transition-state theory on ωB97M-V//r2SCAN+rVV10 run on methylated a-SiO2 representing SiOCH, with surface densities of 2.8 nm⁻² for Si-CH3 and 1.4 nm⁻² for OH, (ethylcyclopentadienyl)(pyrrolyl)ruthenium adsorbed on a full inhibitor layer of acetic acid (bound by AcOH + OH* → C2H3O2* + H2O; 0.7 per nm²), 1.45 nm² supercell (remark: not checked against measurements; one patch of a glass that a learned potential made; the slab may have a lower form; with estimated vibrations) finished: Arrhenius Ea for molecular desorption at 250 °C = 0.62 eV, log10 k_des (k_des in s⁻¹) for desorption of the intact molecule at 150 °C = 10.5, log10 k_des (k_des in s⁻¹) for desorption of the intact molecule at 250 °C = 11.9, log10 k_des (k_des in s⁻¹) for desorption of the intact molecule at 350 °C = 12.9